Simulation summary

DFT (r2SCAN) predicts that the (10-10) face of NiPt<sub>3</sub> (P6<sub>3</sub>/mmc) (outermost layer NiPt, subsurface 2 Pt) has an outward relaxation of surface Ni atoms relative to the slab center of -0.26 angstrom and an outward relaxation of surface Pt atoms relative to the slab center of -0.20 angstrom.

DFT (r2SCAN) predicts that the (110) surface of alpha-Ta5Si3 (I4/mcm) (ending in half a plane of Si over 2 Ta) has an outward relaxation of surface Si atoms relative to the slab center of -0.07 angstrom.

DFT (r2SCAN) predicts that the (210) face of rock-salt ZnSe (outermost layer ZnSe, subsurface ZnSe) has an outward relaxation of surface Zn atoms relative to the slab center of -0.26 angstrom and an outward relaxation of surface Se atoms relative to the slab center of 0.20 angstrom.

DFT (r2SCAN) gives the (001) face of TaW (C2/m) (outermost layer a half layer of Ta, subsurface Ta and W) an outward relaxation of surface Ta atoms relative to the slab center of -0.24 angstrom.

r2SCAN+rVV10 predicts that the (210) face of NaPrTe<sub>2</sub> (Fd-3m) (outermost layer Pr<sub>0.5</sub>Te<sub>0.5</sub> (out of NaPrTe<sub>2</sub>), subsurface NaPr<sub>0.5</sub>Te<sub>1.5</sub> (out of NaPrTe<sub>2</sub>) and NaPrTe<sub>2</sub>) has an outward relaxation of surface Te atoms relative to the slab center of 0.10 angstrom and an outward relaxation of surface Pr atoms relative to the slab center of -0.17 angstrom.

DFT (r2SCAN) predicts that the (10-10) face of CrAs (P6<sub>3</sub>/mmc) (outermost layer As, subsurface 2 Cr) has an outward relaxation of surface As atoms relative to the slab center of -0.08 angstrom.

DFT (r2SCAN) predicts that the (111) face of cubic spinel ZnIn<sub>2</sub>O<sub>4</sub> (outermost layer a half layer of In, subsurface Zn) has an outward relaxation of surface In atoms relative to the slab center of 0.02 angstrom.

DFT (r2SCAN) predicts that the (210) face of cubic RhSi (P2<sub>1</sub>3) (outermost layer Si, subsurface Si) has an outward relaxation of surface Si atoms relative to the slab center of -0.29 angstrom.